Simulation summary

We ran DFT (r2SCAN) on RhIn6Ge2 in No. 189 and found that its volume is 22 Å3/atom.
When Ca3Mg2Au3 in No. 193 is calculated with DFT (r2SCAN), the L* value is 86, the redness (a*) is -1, the color parameter b* is 1 and the chroma in the CIE L*a*b* colour space is 1.
We ran DFT (r2SCAN) on Np2Sb in No. 194 and found that its magnetic moment per atom is 0.0 μ_B/atom.
We ran r2SCAN+rVV10 on CsBeTiTe3 in P21/m and found that its local magnetic moment on Ti is 0.91 μB.
We ran r2SCAN+U on CoSb2O6 in P42/mnm and found that its energy offset ΔE to the next same-spin valence band is 0.00 eV.
When K4ScNp3O12 in No. 229 is calculated with DFT (r2SCAN), the energy offset ΔE to the next same-spin valence band is 0.51 eV.
When MgGa2SiAs4 in I-42m is calculated with DFT (r2SCAN), the shear elastic modulus is 39.2 GPa, the Young's modulus E is 98.9 GPa, the lateral contraction ratio ν is 0.26, the density is 4.41 g/cm3, the bulk modulus B is 68.7 GPa and the A^U is 0.53.
We ran DFT (r2SCAN) on Ca2Mn12As7 in No. 174 and found that its ΔH_f is -0.5 eV/atom.
We ran DFT (r2SCAN) on YSc2Ir in Cmcm and found that its mean Bader basin volume V_Bader of Y is 20.8 Å3, its mean Bader basin volume V_Bader of Sc is 17.2 Å3 and its mean Bader basin volume V_Bader of Ir is 37.8 Å3.
When Rb3BiNp2Se6 in No. 12 is calculated with r2SCAN+rVV10, the m_h* (∥ b) is 2.7 m_0, the hole mass 15° off the bc-plane normal is 5.5 m_0 and the hole eff. mass (15° from c) is 10 m_0.
When K5TaO5 in No. 15 is calculated with DFT (r2SCAN), the mean net atomic charge of K from Bader analysis is 0.82 e, the mean net atomic charge of Ta from Bader analysis is 2.83 e and the mean net atomic charge of O from Bader analysis is -1.38 e.
When BaNd2S4 in No. 62 is calculated with r2SCAN+rVV10, the barium electric field gradient (V_zz) is -4.19 ×10²¹ V/m², the EFG asymmetry parameter η at the Ba site is 0.61, the absolute value of eQV_zz/h at the barium nucleus is 23.9 MHz and the highest Ba NQR frequency is 12.7 MHz.